First-principles data

[B3LYP-D4/C-PCM with no outer waters] [CrO2F2(OH)]⁻ anion in water, triangular bipyramid, multiplicity 1: highest harmonic wavenumber = 3747 cm-1
[B3LYP-D4/C-PCM with no outer waters] [IrCl6]2- in aqueous media, spin-1/2 octahedral complex: highest harmonic wavenumber = 323 cm-1
[B3LYP-D4/C-PCM with no outer waters] [V(OH)3(H2O)3] (solvent: water), octahedral structure, 2S + 1 = 3: highest harmonic wavenumber = 3841 cm-1
[B3LYP-D4/C-PCM with no outer waters] C6H19N4 monocation in an aqueous medium, singlet, protonated at amine N; ligand, in any protonation state: triethylenetetramine: highest harmonic wavenumber = 3573 cm-1
[B3LYP-D4/C-PCM with no outer waters] [NbOCl(OH)4]2- in aqueous media, singlet state, distorted octahedral geometry: highest harmonic wavenumber = 3818 cm-1
[B3LYP-D4/C-PCM with no outer waters] aqueous [Cu(NH3)4]⁺, tetrahedral, singlet: highest harmonic wavenumber = 3568 cm-1
[B3LYP-D4/C-PCM with no outer waters] [Cu(C2H3N3)2(H2O)3]²⁺ in aqueous solution, square pyramidal, doublet, ligand bound by 2 ring N, protonated at ring N ×2; ligand, in any protonation state: 1,2,4-triazole: highest harmonic wavenumber = 3836 cm-1
[B3LYP-D4/C-PCM with no outer waters] triply charged cation [ZrCl(H2O)7]³⁺ in water, dodecahedral geometry, singlet state: highest harmonic wavenumber = 3806 cm-1
[B3LYP-D4/C-PCM with no outer waters] aqueous-phase C2H4N4, singlet, protonated at ring N; ligand, in any protonation state: 3-amino-1,2,4-triazole: highest harmonic wavenumber = 3656 cm-1
[B3LYP-D4/C-PCM with no outer waters] [Ca(C2H4NO2)(H2O)5]⁺ in aqueous solution, pentagonal bipyramidal, singlet, ligand bound by 2 carboxyl O; ligand, in any protonation state: glycinate: highest harmonic wavenumber = 3857 cm-1
[B3LYP-D4/C-PCM with no outer waters] [Cu(NO3)(OH)(H2O)3] (solvent: water), square pyramidal, doublet, ligand bound by 1 O; ligand, in any protonation state: nitrate: highest harmonic wavenumber = 3838 cm-1
[B3LYP-D4/C-PCM with no outer waters] [In(C6H5O2)(H2O)5]²⁺ in aqueous solution, octahedral, singlet, ligand bound by 1 phenolic O, protonated at phenolic O; ligand, in any protonation state: catecholate: highest harmonic wavenumber = 3796 cm-1
[B3LYP-D4/C-PCM with no outer waters] aqueous [TeOF5(OH)]²⁻, pentagonal bipyramidal, singlet: highest harmonic wavenumber = 3707 cm-1
[B3LYP-D4/C-PCM with no outer waters] [GeF3(OH)2]⁻ anion in water, triangular bipyramid, multiplicity 1: highest harmonic wavenumber = 3784 cm-1
[B3LYP-D4/C-PCM with no outer waters] aqueous [Co(C4H4NO2)(H2O)5]⁺, octahedral, quartet, ligand bound by 1 amide N; ligand, in any protonation state: succinimidate: highest harmonic wavenumber = 3829 cm-1
[B3LYP-D4/C-PCM with no outer waters] [Zr(HPO4)(H2PO4)(OH)(H2O)4] (solvent: water), pentagonal bipyramidal, singlet, ligand bound by 2 phosphoryl O, protonated at phosphoryl O ×3; ligand, in any protonation state: phosphate: highest harmonic wavenumber = 3865 cm-1
[B3LYP-D4/C-PCM with no outer waters] aqueous [AlF3(OH)]⁻, tetrahedral, singlet: highest harmonic wavenumber = 3843 cm-1
[B3LYP-D4/C-PCM with no outer waters] [Co(C3H4N2)(OH)(H2O)4]⁺ in aqueous solution, octahedral, quartet, ligand bound by 1 ring N, protonated at ring N; ligand, in any protonation state: imidazole: highest harmonic wavenumber = 3835 cm-1
[B3LYP-D4/C-PCM with no outer waters] [PtCl2(OH)(H2O)]⁻ anion in water, singlet, square-planar structure: highest harmonic wavenumber = 3775 cm-1
[B3LYP-D4/C-PCM with no outer waters] aqueous [Ce(C2HO4)(H2O)7]²⁺, capped square antiprismatic, doublet, ligand bound by 2 carboxyl O, protonated at carboxyl O; ligand, in any protonation state: oxalate: highest harmonic wavenumber = 3841 cm-1
[B3LYP-D4/C-PCM with no outer waters] aqueous [MnF4]²⁻, tetrahedral, sextet: highest harmonic wavenumber = 404 cm-1
[B3LYP-D4/C-PCM with no outer waters] aqueous C6H5O7³⁻, singlet, protonated at alcohol O; ligand, in any protonation state: citrate: highest harmonic wavenumber = 3556 cm-1
[B3LYP-D4/C-PCM with no outer waters] [GaF(H2O)5]²⁺ in aqueous solution, singlet with an octahedral ligand arrangement: highest harmonic wavenumber = 3793 cm-1
[B3LYP-D4/C-PCM with no outer waters] [TiO(C2H6O7P2)(H2O)3] (solvent: water), distorted octahedral, singlet, ligand bound by 2 phosphoryl O, protonated at alcohol O and phosphoryl O ×2; ligand, in any protonation state: 1-hydroxyethane-1,1-diphosphonate: highest harmonic wavenumber = 3820 cm-1